Computed values

Formula, Space group, System, Functional, Surface energy γ [J/m2]
WB4 (tungsten tetraboride), "P6_3/mmc, No. 194", (20-21) surface plane, r2SCAN, 3.04